Calculated properties

Formula & Space group & System & Functional & Result & measured \\
\hline
VF$_{2}$ & Pnma, No. 62 & - & r2SCAN & D$_{calc}$ 3.89 g/cc; signed distance to the hull of all other phases (positive above) 55 meV per atom; cohesive energy 5.13 eV atom⁻¹ & VF2 (P42/mnm): density = 3.96 g/cm³ (293 K) \\
Co$_{7}$Fe & Fm$\bar{3}$m, No. 225 & - & r2SCAN & B$_{0}$ 206 GPa & - \\
Zn$_{20}$Ge$_{2}$Si$_{18}$AsN$_{39}$ & P1, No. 1 & - & DD-RSH-CAM with spin-orbit coupling & calculated E$_{gap}$ 3.7 eV & - \\
Ni8Si16H & Imm2 & no spin & r2SCAN & average volume per atom 13 Å³ per atom & - \\
NaGaTaN3 & P63mc & - & HSE06 & calculated E$_{gap}$ 1.8 eV & - \\
BeLi$_{2}$SiC$_{2}$ & I$\bar{4}$2d, No. 122 & - & r2SCAN & magnetic moment per atom 0.0 μB/atom & - \\
Cd11Si4O18F2 & P4mm & - & an optimally tuned hybrid (PBE-based) & short-range HFX fraction α$_{SR}$ (tuned) 31.3 %; position variance ⟨r²⟩ − ⟨r⟩² of the tuning Wannier function 0.83 Å² & - \\
SrCa3Hf4O12 & R3 & - & r2SCAN, an upper bound & ferroelectric double-well depth 8.7 meV per atom; polarisation switching energy barrier E$_{b}$ 8.7 meV per atom & - \\
BaSrPt & R-3m & (0001) surface & r2SCAN+rVV10 & electron work function 2.6 eV & - \\
Sn$_{2}$Pt$_{15}$Ta$_{2}$Tm & P4/mmm, No. 123 & - & r2SCAN & ΔH$_{f}$ -0.7 eV atom⁻¹ & - \\
HfRu$_{2}$Si & Fm$\bar{3}$m, No. 225 & - & r2SCAN & shear modulus 122 GPa; E-modulus 314 GPa & - \\
rock salt ScO (111) surface & - & - & PBEsol & surface energy per unit area 1.4 J/m^2 & - \\
SnLa$_{2}$O$_{5}$ & Pnma, No. 62 & - & HSE06 & calculated smallest direct band-gap energy E$_{g}$,dir 4.70 eV; calculated band gap with SOC 4.61 eV; D$_{calc}$ 6.08 g/cc; signed distance to the hull of all other phases (positive above) 34 meV per atom & - \\
ordered Hf$_{2.5}$Zr$_{1.5}$N & Ibam, No. 72 & - & r2SCAN & shear modulus 44 GPa; E-modulus 120 GPa & - \\
Mo$_{2}$CuLi$_{3}$O$_{8}$ & R3, No. 146 & - & r2SCAN+U & calculated E$_{gap}$ 1.9 eV & - \\
RhPO$_{4}$ & Pnma, No. 62 & - & TASK & calculated TASK lowest direct band gap minus fundamental band gap 0.14 eV & - \\